Computed values

HSEsol run on Y2ScCu (space group P4mm, tetragonal) finished: calculated energy band gap = 0.00 eV
r2SCAN run on CuHg2ScTe4 (space group Cm) finished: lowest zone-center optical phonon frequency (negative if imaginary) = 16.82 cm⁻¹
PBEsol run on La4Y4Bi3Sb (space group I4mm, tetragonal) finished: formation enthalpy = -0.78 eV/atom
M08-SO run on Zr3SSe5 (space group P3m1, trigonal), 4 GPa finished: calculated energy band gap = 2.73 eV
PET-OMAD-S (machine-learned potential) run on MgTaNi2 (space group P4/mmm) finished: bulk modulus B = 105 GPa
CAM-B3LYP run on HfSiC2 (space group Cm, monoclinic), lattice fixed to that of TiSiC2 (remark: doubtful: a control may not isolate what it is meant to, or may not be quite as described) finished: calculated energy band gap = 4.33 eV
PBEsol run on CuGaAl (space group P4/nmm) finished: mean atomic volume = 15.6 Å³/atom
PET-MAD-S 1.6 (machine-learned potential) run on YGe2TaO8 (space group I-4) (remark: without LO-TO splitting) finished: highest-frequency Γ mode without LO–TO splitting = 795 cm⁻¹